compound; space group; case; method; remark; result
CuP₂O₆ (copper metaphosphate); C2/c; -; r2SCAN meta-GGA; -; formation energy per atom -1.97 eV atom⁻¹
MgPSeS₂; C2/m; Cl-for-S substitution; r²SCAN+rVV10 with HSE06 band edges; -; spectral width of the emission at T = 300 K (h⁺ capture, initial q = -1) 0.42 eV
(103)-oriented La₂PtO₂ surface; I4/mmm; O-terminated, with La beneath, from the bulk band edges; HSE06 hybrid DFT; -; conduction band minimum below the vacuum level 2.34 eV
m-hafnium oxide; -; complex of a Ba-for-Hf substitution and a F interstitial; HSE06 hybrid DFT; Ba_Hf–F_i can rearrange into a lower defect; "metastable charge-state transition level (-1/-2) referenced to the VBM 2.59 eV; metastable charge-state transition level (-1/-2) under the CBM 3.10 eV; metastable charge-state transition level (-2/-3) referenced to the VBM 1.84 eV; metastable charge-state transition level (-2/-3) under the CBM 3.84 eV"
As2O5; P41212; (100) surface, ending in O over O and As, from the bulk band edges; HSE06 hybrid DFT; -; conduction band minimum below the vacuum level 7.23 eV
anatase titanium dioxide; I4₁/amd; complex of an Al-for-Ti substitution and a F-for-O substitution; HSE06 hybrid DFT; -; "association energy (isolated defects minus complex) for E_F = E_v + E_g/2 0.24 eV; association energy (isolated defects minus complex) for n-type limit, E_F = E_c 0.24 eV; association energy (isolated defects minus complex) for neutral defects 3.14 eV"
Mg3TeO6; R3; Mg on Te's site; DD-RSH-CAM; -; "charge-state transition level (-3/-4) referenced to the VBM 5.81 eV; charge-state transition level (-3/-4) under the CBM 1.22 eV"
(111)-oriented BaCaGaF₇ surface; P2/c; terminated by 4 F, with 3 F beneath, from the bulk band edges; r2SCAN meta-GGA; -; ionization potential (IP) 8.79 eV
C (carbon); Fd-3m; complex of a substitutional B dopant and a substitutional N dopant; HSE06 hybrid DFT; -; "charge-state transition level (0/-1) referenced to the VBM 4.79 eV; charge-state transition level (0/-1) under the CBM 0.52 eV"
InGa₃N₄; Cm; Mg-for-Ga substitution, crystallographic site 2a located at 0.75, 0, 0.09; r²SCAN with HSE06 band edges; -; "charge-state transition level (0/-1) referenced to the VBM 0.07 eV; charge-state transition level (0/-1) under the CBM 2.11 eV"
KNaTe; Pnma; Ba-for-K substitution; r²SCAN+rVV10 with HSE06 band edges; further charges may be stable; "charge-state transition level (+1/0) referenced to the VBM 2.84 eV; charge-state transition level (+1/0) under the CBM 0.06 eV"
W₂N (ditungsten nitride); P6₃/mmc; neutral N vacancy defect, at the N-rich extreme; r2SCAN meta-GGA; -; defect formation enthalpy ΔH_f 3.32 eV